Computed values

Ta₂VO₆ (tantalum vanadium oxide) (space group C2/m), (010) surface plane, 7.4 Å slab / DFT (LDA) / largest on-site spin moment: 2.546 μB
Na₂US₃ (sodium uranium sulfide) (space group C2/m), (010) surface plane, 11.9 Å slab / DFT-PBEsol / largest on-site spin moment: 1.889 μB
Bi₁₂O₆GeS₁₁ (space group Cmm2) / rVV10 / largest on-site spin moment: 0.616 μB
YHBrI, point defect v(Y) (q = 0) in a sheet, cell size N_atoms = 36 / HISS (remark: doubtful: differences from other cells or methods may come from unequal k-meshes, smearings or other settings) / largest on-site spin moment: 0.560 μB
LiOsCl₆ (lithium osmium chloride) (space group C2/m) / r2SCAN+rVV10 / largest on-site spin moment: 1.746 μB
LiMnF₄ (lithium manganese fluoride) (space group P2₁/c), (010) surface plane, 11.6 Å slab / DFT-PBEsol / largest on-site spin moment: 3.333 μB
NiIn₂SnO₆ (nickel indium tin oxide) (space group R3) / DFT-PBEsol / largest on-site spin moment: 1.550 μB
ZnVO₃ (zinc vanadium oxide) (space group Cmcm) / hybrid DFT (HSE06) / largest on-site spin moment: 0.788 μB / hole effective mass (harmonic mean over directions): 4.975 m_e